Simulation summary

P incorporated on the Al sublattice (PAl) in corundum (alumina) (charge -3, spin 1/2, about C1 symmetry, nucleus: Al with 3 O at 1.79 Å, 2.31 Å from the atom with the most spin) was studied in DD-PBE0 on HSE06 geometries (remark: this charge is never the stable one; the isotropic part lacks core polarization), where its a_iso(²⁷Al) equals -25.4 MHz and its axial part b of the aluminum-27 hyperfine interaction (A∥ = A_iso + 2b) equals -0.47 MHz.
Within PBEsol on HSE06 geometries, an Al antisite on the N site (AlN) in wurtzite aluminum nitride (charge +1, spin 3/2, about C3v symmetry, nucleus: Al with 3 N at 1.85 to 1.86 Å and 1 Al at 2.37 Å, 2.37 Å from the atom with the most spin, mean of 3 alike) (remark: the isotropic part lacks core polarization) is found to have an a_iso(²⁷Al) of 66.5 MHz and an axial part b of the aluminum-27 hyperfine interaction (A∥ = A_iso + 2b) of 8.99 MHz.